Q: What does r2SCAN give for the (11-20) surface of Zr4GaSnC2 [P-6m2] (8.3 Å film)?
A: The surface energy is 2.00 J m-2.

Q: What does HSE06 give for ZnPtSr (112̄0) [P6̄m2] (10.8 Å film) (remark: doubtful: it includes the strain energy of another functional's geometry)?
A: The surface energy is 0.84 J m-2.

Q: What does MEAM (force field) give for Ni₃Fe₂Mn (110) [C2/m] (9.3 Å film)?
A: The surface energy is 2.15 J m-2.

Task: estimate the MACE-MPA-0 (machine-learned potential) result for the (0001) face of neptunium trichloride (NpCl₃) [P6₃/m] (4.2 Å film).
Answer: surface energy 0.00 J m-2

Q: What does r2SCAN give for CuAg (110) [P4/mmm] (8.2 Å film)?
A: The surface energy is 1.25 J m-2.

Task: estimate the r2SCAN+rVV10 result for the (110) surface of TiMnIrSn [F-43m] (8.7 Å film) (remark: doubtful: it includes the strain energy of another functional's geometry).
Answer: surface energy 1.34 J m-2

Task: estimate the r2SCAN result for the (110) surface of RuNi4Ga5 [P4/mmm] (4.2 Å film).
Answer: surface energy 1.41 J m-2

Task: estimate the r2SCAN result for Nb₂HfB₄ (010) [Immm] (8.3 Å film).
Answer: surface energy 4.07 J m-2

Task: estimate the PBEsol result for Zr₄Hf₂Sc (112̄0) [R3̄m] (6.4 Å film).
Answer: surface energy 1.78 J m-2

Q: What does PBEsol give for Fe₃Ti₂Sb₂ (112̄0) [R3m] (8.3 Å film)?
A: The surface energy is 2.01 J m-2.

Q: What does N12 give for W₂TaTi (110) [F4̄3m] (4.5 Å film) (remark: doubtful: it includes the strain energy of another functional's geometry)?
A: The surface energy is 2.79 J m-2.

Task: estimate the BEEF-vdW result for Hg₂Ba (110) [Imma] (10.8 Å film) (remark: doubtful: it includes the strain energy of another functional's geometry).
Answer: surface energy 0.43 J m-2

Q: What does LDA give for Ni₄Nb (001) [Imma] (12.2 Å film) (remark: doubtful: it includes the strain energy of another functional's geometry)?
A: The surface energy is 2.72 J m-2.

Q: What does r2SCAN give for Al₆Cu₂RuW (010) [Amm2] (6.4 Å film)?
A: The surface energy is 1.48 J m-2.

Task: estimate the r2SCAN result for FeCo (110) [Pm3̄m] (9.9 Å film).
Answer: surface energy 2.68 J m-2

Q: What does PBEsol give for AgPdY₂ (110) [P4/mmm] (19.8 Å film)?
A: The surface energy is 1.07 J m-2.